First-principles data

Formula  System  Theory  Remark  ¹⁷O quadrupolar coupling constant C_Q [MHz]
InGaZnO₄ quenched into the amorphous state at 3 K ps⁻¹  O atom (bonded to 1 In, 1 Ga and 2 Zn; 3.35 Å from the defect) at interstitial H (charge -1; as a hydroxyl; nearest metals Ga at 2.4 Å, Ga at 2.5 Å, Zn at 2.5 Å, Ga at 2.6 Å and In at 2.7 Å)  HSE06 on r2SCAN geometries  such values missed their lab check; a learned potential made the glass; metals trap two of the electrons, and in HSE06 such forms are almost never as stable as charge +1; includes a lasting rearrangement of the glass; the sign means little, as η is near 1  -2.33